Calculated properties

SnSi5C6 in No. 156, neutral Si_Sn defect, relative to the pure elements, supercell of 48 atoms by PBE+D3(BJ) → defect formation energy -3.79 eV
sulvanite copper niobium sulfide, neutral Vac_S defect, relative to the pure elements, supercell of 32 atoms by MACE-MPA-0 (machine-learned potential) → defect formation energy 3.05 eV
TiMoS2Se2 in No. 156, neutral Mo_i defect, relative to the pure elements, supercell of 24 atoms by PET-OMat-S (machine-learned potential) (remark: doubtful: it includes the strain energy of another functional's geometry) → defect formation energy -0.24 eV
GeSi4 in C2/m, neutral Ge-on-Si antisite (site 1 of 4), 30-atom cell, Si-rich by DFT (PBE) → defect formation energy 0.00 eV
Ti3CN2 in Immm, neutral Ti vacancy (site 1 of 2), 30-atom cell, from the pure elements by DFT (PBEsol) → defect formation energy 5.25 eV
rock-salt barium sulfide in No. 225, neutral Cu_i defect, 32-atom supercell, S-rich conditions by SevenNet-0+D3(BJ) (machine-learned potential) → defect formation energy 1.44 eV
Ga4Se3S in P3m1, neutral Ga-on-S antisite, 32-atom cell, from the pure elements by PBE+D3 (remark: doubtful: it includes the strain energy of another functional's geometry) → defect formation energy 3.10 eV
ordered Hf0.75Zr0.25O2 in No. 121, neutral Zr_i defect, relative to the pure elements, supercell of 24 atoms by optB88-vdW (remark: doubtful: it includes the strain energy of another functional's geometry) → defect formation energy 4.10 eV
chromium niobium sulfide CrNb3S6 in No. 182, neutral Vac_S defect, relative to the pure elements, supercell of 40 atoms by DFT (PBEsol) → defect formation energy 3.68 eV
palladium nickel phosphide PdNiP in No. 157, neutral Ni_Pd defect, relative to the pure elements, supercell of 27 atoms by DFT (PBEsol) → defect formation energy 0.03 eV
cadmium indium aluminum oxide CdInAlO4 in No. 160, neutral Vac_O defect (site 2 of 4), relative to the pure elements, supercell of 28 atoms by AM05 (remark: doubtful: it includes the strain energy of another functional's geometry) → defect formation energy 4.22 eV
MoPt2Si3 in Pmc21, neutral Pt vacancy (5-fold site), 24-atom cell, from the pure elements by optB88-vdW (remark: doubtful: it includes the strain energy of another functional's geometry) → defect formation energy 2.06 eV